Computed values

Task: estimate the r²SCAN molecular dynamics result for the recoil ejection of MoO from the surface of monolayer of MoS2, then modified (S replaced by O: 2.9 per nm²) (kick along the outward normal to the group MoO as a whole with ligands that it shared with its neighbours, which has 4 Mo-S, 1 Mo-O and 2 O-Mo bonds to the surface and whose Mo lies 1.66 Å below the highest atom, 1.40 nm² cell at 0 K, one trajectory after a recoil of 19.29 eV).
Answer: MoO displacement along the outward normal at t = 95.3 fs 3.54 Å, MoO displacement along the outward normal at t = 118.99 fs 4.03 Å, MoO displacement along the outward normal at t = 144.76 fs 4.50 Å, MoO displacement along the outward normal at t = 183.36 fs 5.00 Å and MoO displacement along the outward normal at t = 220.67 fs 5.51 Å